Computed values

Calculations on an O atom (bonded to 2 Ga and 1 Zn at 1.86 to 2.06 Å) in amorphous Ga-Zn oxide (Ga:Zn = 2:1) (defect-free, quenched sample 1) with r2SCAN (remark: such values missed their lab check; a learned potential made the glass) yield an oxygen-17 quadrupolar coupling C_Q of 5.15 MHz and an asymmetry parameter of the nuclear quadrupole interaction of 0.33.
Calculations on an O atom (bonded to 3 In; 2.97 Å from the defect) at an O vacancy (charge +2; the missing O was bonded to 3 In and 1 Zn; nearest metals Zn at 1.9 Å, In at 1.9 Å, In at 2.6 Å, In at 2.9 Å and In at 3.0 Å) in amorphous In-Ga-Zn oxide (In:Ga:Zn = 3:1:2) with r2SCAN (remark: such values missed their lab check; a learned potential made the glass) yield an oxygen-17 quadrupolar coupling C_Q of 5.56 MHz and an asymmetry parameter of the nuclear quadrupole interaction of 0.46.
Calculations on an O atom (bonded to 3 Ga at 1.85 to 2.08 Å) in amorphous Ga₂O₃ (pristine structure from quench run 1) with r2SCAN (remark: such values missed their lab check; a learned potential made the glass) yield an oxygen-17 quadrupolar coupling C_Q of 4.35 MHz and an asymmetry parameter of the nuclear quadrupole interaction of 0.51.
Calculations on an O atom (bonded to 1 In, 1 Ga and 1 Zn; to 2 In, 1 Ga and 1 Zn without the defect; 2.86 Å from the defect) at interstitial H (charge -1; as H on metal; nearest metals In at 1.9 Å, In at 2.0 Å, Zn at 3.3 Å, Zn at 3.3 Å and Ga at 3.3 Å) in amorphous InGaZnO4 with LAK on r2SCAN geometries (remark: such values missed their lab check; a learned potential made the glass; usually not the lowest form at this charge) yield an oxygen-17 quadrupolar coupling C_Q of 4.52 MHz.
With r2SCAN, we obtain for an O atom (bonded to 1 In, 1 Ga and 1 Zn; 3.27 Å from the defect) at an O vacancy holding two H (charge +2; as one H on metal and a hydroxyl; the missing O was bonded to 1 In, 1 Ga and 1 Zn; nearest metals Ga at 2.1 Å, Zn at 2.5 Å, In at 2.7 Å, Zn at 3.3 Å and Ga at 3.5 Å) in In-Ga-Zn oxide (amorphous, 1:3:6 metal atomic ratio) (remark: such values missed their lab check; a learned potential made the glass) an oxygen-17 quadrupolar coupling C_Q of 5.08 MHz and an asymmetry parameter of the nuclear quadrupole interaction of 0.42.
With LAK on r2SCAN geometries, we obtain for an O atom (bonded to 2 In, 1 Ga and 1 Zn; 2.52 Å from the defect) at interstitial H (charge -1; as a hydroxyl; nearest metals Zn at 2.3 Å, Ga at 2.4 Å, In at 2.6 Å, In at 2.6 Å and In at 2.9 Å) in amorphous In-Ga-Zn oxide (In:Ga:Zn = 10:1:1) (remark: such values missed their lab check; a learned potential made the glass; it may ionize in a larger cell; metals trap two of the electrons, and in HSE06 such forms are almost never as stable as charge +1; includes a lasting rearrangement of the glass) an oxygen-17 quadrupolar coupling C_Q of 3.35 MHz.
Calculations on an O atom (bonded to 2 In and 1 Ga; 2.91 Å from the defect) at an O vacancy holding two H (charge 0; as two H on metals; the missing O was bonded to 1 In and 2 Ga; nearest metals Ga at 1.9 Å, Ga at 2.0 Å, In at 2.3 Å, In at 3.2 Å and Ga at 3.2 Å) in In-Ga-O in the amorphous phase (In:Ga at. ratio 3:1) with LAK on r2SCAN geometries (remark: such values missed their lab check; a learned potential made the glass) yield an oxygen-17 quadrupolar coupling C_Q of 4.37 MHz.
Calculations on an O atom (bonded to 1 In, 1 Ga and 2 Zn; 2.67 Å from the defect) at an O vacancy holding one H (charge +1; as H on metal; the missing O was bonded to 1 In, 1 Ga and 1 Zn; nearest metals Zn at 1.8 Å, Ga at 2.0 Å, In at 2.7 Å, Zn at 3.3 Å and Zn at 3.4 Å) in In-Ga-Zn oxide (amorphous, 5:1:6 metal atomic ratio) with LAK on r2SCAN geometries (remark: such values missed their lab check; a learned potential made the glass) yield an oxygen-17 quadrupolar coupling C_Q of 3.50 MHz.
With LAK on r2SCAN geometries, we obtain for an O atom (bonded to 1 In, 1 Ga and 2 Zn; 2.92 Å from the defect) at an O vacancy holding two H (charge +2; as one H on metal and a hydroxyl; the missing O was bonded to 3 In; nearest metals In at 1.8 Å, In at 2.5 Å, In at 2.7 Å, Zn at 3.3 Å and In at 3.5 Å) in In-Ga-Zn oxide (amorphous, 3:1:1 metal atomic ratio) (remark: such values missed their lab check; a learned potential made the glass) an oxygen-17 quadrupolar coupling C_Q of -3.04 MHz.
With HSE06 on r2SCAN geometries, we obtain for an O atom (bonded to 1 In, 1 Ga and 2 Zn at 1.83 to 2.19 Å) in In-Ga-Zn oxide (amorphous, 2:1:1 metal atomic ratio) (pristine structure from quench run 4) (remark: such values missed their lab check; a learned potential made the glass) an oxygen-17 quadrupolar coupling C_Q of -1.00 MHz.
Calculations on an O atom (bonded to 3 Ga; 2.54 Å from the defect) at an O vacancy holding one H (charge +1; as H on metal; the missing O was bonded to 3 Ga; nearest metals Ga at 1.8 Å, Ga at 1.8 Å, Ga at 2.2 Å, Ga at 3.5 Å and Ga at 3.9 Å) in In-Ga-O in the amorphous phase (In:Ga at. ratio 1:5) with HSE06 on r2SCAN geometries (remark: such values missed their lab check; a learned potential made the glass) yield an oxygen-17 quadrupolar coupling C_Q of 6.28 MHz.
Calculations on an O atom (bonded to 4 In; 3.27 Å from the defect) at interstitial H (charge -1; as a hydroxyl; nearest metals In at 2.7 Å, In at 2.8 Å, In at 2.8 Å, In at 2.8 Å and In at 2.9 Å) in In-Zn-O in the amorphous phase (In:Zn at. ratio 5:1) with HSE06 on r2SCAN geometries (remark: such values missed their lab check; a learned potential made the glass; metals trap two of the electrons, and in HSE06 such forms are almost never as stable as charge +1; includes a lasting rearrangement of the glass) yield an oxygen-17 quadrupolar coupling C_Q of 2.23 MHz.
Calculations on an O atom (bonded to 2 In, 1 Ga and 1 Zn; to 1 In and 2 Ga without the defect; 3.83 Å from the defect) at interstitial H (charge -1; as a hydroxyl; nearest metals Ga at 2.4 Å, In at 2.4 Å, In at 2.7 Å, Ga at 2.9 Å and In at 2.9 Å) in In-Ga-Zn oxide (amorphous, 5:1:3 metal atomic ratio) with LAK on r2SCAN geometries (remark: such values missed their lab check; a learned potential made the glass; the structure isn't a minimum in HSE06; metals trap two of the electrons, and in HSE06 such forms are almost never as stable as charge +1; includes a lasting rearrangement of the glass) yield an oxygen-17 quadrupolar coupling C_Q of 3.51 MHz.
With r2SCAN, we obtain for an O atom (bonded to 1 Ga and 3 Zn at 1.91 to 2.05 Å) in Ga-Zn-O in the amorphous phase (Ga:Zn at. ratio 1:5) (pristine structure from quench run 2) (remark: such values missed their lab check; a learned potential made the glass; the sign means little, as η is near 1) an oxygen-17 quadrupolar coupling C_Q of -3.29 MHz and an asymmetry parameter of the nuclear quadrupole interaction of 0.94.
Calculations on an O atom (bonded to 3 Ga; 2.92 Å from the defect) (the higher in coupling of 2 such) at an O vacancy holding two H (charge +2; as one H on metal and a hydroxyl; the missing O was bonded to 1 In and 2 Ga; nearest metals Ga at 1.8 Å, In at 2.1 Å, Ga at 2.2 Å, In at 3.3 Å and Ga at 3.6 Å) in In-Ga-O in the amorphous phase (In:Ga at. ratio 1:2) with LAK on r2SCAN geometries (remark: such values missed their lab check; a learned potential made the glass; the structure isn't a minimum in HSE06) yield an oxygen-17 quadrupolar coupling C_Q of 6.13 MHz.
Calculations on an O atom (bonded to 1 In and 2 Zn at 1.86 to 2.06 Å) in In-Ga-Zn oxide (amorphous, 4:2:3 metal atomic ratio) (pristine structure from quench run 3) with r2SCAN (remark: such values missed their lab check; a learned potential made the glass; the sign means little, as η is near 1) yield an oxygen-17 quadrupolar coupling C_Q of -3.50 MHz and an asymmetry parameter of the nuclear quadrupole interaction of 0.97.